Simulation summary

| crystal | space group | case | method | volume per atom [Å3/atom] |
|---|---|---|---|---|
| stannite-type Cu2CdSiTe4 | - | +1.5% (001) biaxial strain | LDA | 27 |
| Y2PtAl | Amm2 | - | PBEsol | 23 |
| LiCuGa2Se2S2 | C2 | -2.4% (010) biaxial strain | PET-OMat-S+D3(BJ) (machine-learned potential) | 20 |
| AuCuIn4 | I422 | - | SCAN+rVV10 | 20 |
| Ti4CN3 | Cmmm | - | SevenNet-l3i5 (machine-learned potential) | 10 |
| In2Ga2PSb3 | Cm | - | PBEsol | 29 |
| TiAlC2 | P4/mmm | - | PET-OMAD-S (machine-learned potential) | 10 |
| ZrAsSe | Immm | - | HSE06 | 20 |